Calculated properties

orthorhombic Sn3AlBa (No. 63); r²SCAN; mean atomic volume: 29.8 Å³/atom
FrRb3Au4 (R-3m); r²SCAN shifted to the HSE06 gap + SOC; calculated absorption onset relative to the band gap: 1.04 eV; energy at which direct absorption first reaches 10 per micrometre: 2.06 eV; linear absorption coefficient (direct transitions, 589 nm): 12 per μm; ideal solar conversion efficiency of a 0.5 micron thick PV cell without phonon-assisted absorption: 5.7 %
orthorhombic RbNpO5C (No. 31); r²SCAN shifted to the HSE06 gap; RI at 589 nm (along a): 1.61; refractive index n_b at 589 nm: 1.58; index of refraction along c at a wavelength of 589 nm: 1.71
tetragonal Sn4IrRh3Sr2 (No. 115); r²SCAN; Sn 5p PDOS per atom integrated over occupied states: 2.8; occupied Sn 5p band centre relative to E_F: -3.17 eV